Calculated properties

Cl at the symmetric [1-210] tilt grain boundary with (10-11) boundary plane in hcp Ru, 1 solute atom per 0.66 nm² by r²SCAN (remark: this method missed its lab check) → E_seg at the most favorable segregation site, relative to a substitutional site in bulk Ru (negative if bound) -0.69 eV